Simulation summary

Task: estimate the GGA-PBEsol result for tetragonal CaNO2Ta [No. 99] (remark: doubtful).
Answer: directionally averaged hole effective mass (harmonic mean) 0.592 m_e